1L-SnS/1L-GeSe by r2SCAN+rVV10 with HSE06 band edges -> conduction band offset E<sub>c</sub>(SnS) − E<sub>c</sub>(GeSe) 0.191 eV
1L-HfS<sub>2</sub>/1L-TeO<sub>2</sub> by r2SCAN+rVV10 with HSE06 band edges -> conduction band offset E<sub>c</sub>(HfS<sub>2</sub>) − E<sub>c</sub>(TeO<sub>2</sub>) -1.94 eV
SnS2 on GeS by r2SCAN+rVV10 with HSE06 band edges -> conduction band offset E<sub>c</sub>(SnS<sub>2</sub>) − E<sub>c</sub>(GeS) -1.70 eV
1L-PbBi<sub>2</sub>Te<sub>4</sub>/1L-PtS<sub>2</sub> by r2SCAN+rVV10 with HSE06 band edges -> conduction band offset E<sub>c</sub>(PbBi<sub>2</sub>Te<sub>4</sub>) − E<sub>c</sub>(PtS<sub>2</sub>) -0.766 eV
1L-WSe<sub>2</sub>/1L-ZrNI by r2SCAN+rVV10 with HSE06 band edges -> conduction band offset E<sub>c</sub>(WSe<sub>2</sub>) − E<sub>c</sub>(ZrNI) 0.702 eV
1L-WTeSe/1L-SnSe<sub>2</sub> by r2SCAN+rVV10 with HSE06 band edges -> conduction band offset E<sub>c</sub>(WTeSe) − E<sub>c</sub>(SnSe<sub>2</sub>) 1.04 eV
1L-Bi<sub>2</sub>Se<sub>3</sub>/1L-SiH by r2SCAN+rVV10 with HSE06 band edges -> conduction band offset E<sub>c</sub>(Bi<sub>2</sub>Se<sub>3</sub>) − E<sub>c</sub>(SiH) -2.76 eV
1L-MoTeS/1L-MoSe<sub>2</sub> by r2SCAN+rVV10 with HSE06 band edges -> conduction band offset E<sub>c</sub>(MoTeS) − E<sub>c</sub>(MoSe<sub>2</sub>) -0.873 eV
1L-ScOBr/1L-SnSe<sub>2</sub> by r2SCAN+rVV10 with HSE06 band edges -> conduction band offset E<sub>c</sub>(ScOBr) − E<sub>c</sub>(SnSe<sub>2</sub>) 1.77 eV
CdCl2 on MoSi2N4 by r2SCAN+rVV10 with HSE06 band edges -> conduction band offset E<sub>c</sub>(CdCl<sub>2</sub>) − E<sub>c</sub>(MoSi<sub>2</sub>N<sub>4</sub>) -0.00562 eV
1L-PtSe<sub>2</sub>/1L-PtSSe by r2SCAN+rVV10 with HSE06 band edges -> conduction band offset E<sub>c</sub>(PtSe<sub>2</sub>) − E<sub>c</sub>(PtSSe) -0.207 eV
1L-MoS<sub>2</sub>/1L-Sb<sub>2</sub>Te<sub>2</sub>Se by r2SCAN+rVV10 with HSE06 band edges -> conduction band offset E<sub>c</sub>(MoS<sub>2</sub>) − E<sub>c</sub>(Sb<sub>2</sub>Te<sub>2</sub>Se) 0.338 eV
1L-PtSSe/1L-phosphorene by r2SCAN+rVV10 with HSE06 band edges -> conduction band offset E<sub>c</sub>(PtSSe) − E<sub>c</sub>(phosphorene) -0.0263 eV
1L-WSSe/1L-MgAl<sub>2</sub>Se<sub>4</sub> by r2SCAN+rVV10 with HSE06 band edges -> conduction band offset E<sub>c</sub>(WSSe) − E<sub>c</sub>(MgAl<sub>2</sub>Se<sub>4</sub>) -0.0337 eV
Mo0.75W0.25Te2 on In2Se3-oct by r2SCAN+rVV10 with HSE06 band edges (remark: unreliable, as it has next to no gap) -> conduction band offset E<sub>c</sub>(Mo<sub>0.75</sub>W<sub>0.25</sub>Te<sub>2</sub>) − E<sub>c</sub>(In<sub>2</sub>Se<sub>3</sub>-oct) 1.45 eV
1L-Mg(OH)<sub>2</sub>/1L-GaSe by r2SCAN+rVV10 with HSE06 band edges -> conduction band offset E<sub>c</sub>(Mg(OH)<sub>2</sub>) − E<sub>c</sub>(GaSe) 2.37 eV